formula & symmetry & system & method & remark & result \\
\hline
thallium arsenic selenide(11-20) surface & R3m & 9.8 Å film & DFT (PBEsol) & - & surface energy γ 0.26 J/m^2 \\
Zn2Hg3SeTe4 & C2 & - & TPSS & - & theoretical E_g 0.00 eV \\
NbNi6In & P4/mmm & - & WC & - & near-Fermi-level density of states (DOS, window half-width ≈ 0.4 eV) 0.456 states/eV per atom \\
Ba3In2As4 & C2/m & - & PET-MAD-S 1.6 (machine-learned potential) & - & volume per atom 31.8 Å³/atom \\
VSiSb & P4/nmm & (100) surface, 3.5 Å film & DFT (LDA) & doubtful: the run may have ended in a false, metastable or unconverged electronic or spin state & magnetization M 0.00 μ_B/atom \\
In2SnO5(001) surface & Cmcm & 10.5 Å film & SG4 & doubtful: it includes the strain energy of another functional's geometry & surface energy γ 1.06 J/m^2 \\
B1 plutonium telluride(110) surface & - & 8.7 Å film & DFT (PBEsol) & - & surface energy γ 0.93 J/m^2 \\
Co21Ga2B6 & Fm-3m & - & optPBE-vdW & - & near-Fermi-level density of states (DOS, window half-width ≈ 0.4 eV) 1.203 states/eV per atom; spin polarization around the Fermi energy -40.21 %; maximum local spin moment 1.541 μ_B \\